Compound  Space group  Method  Atomic volume [Å³/atom]
Au-Zn-Ga compound Au$_{4}$Zn$_{2}$Ga  Cmcm, #63  r2SCAN  16.8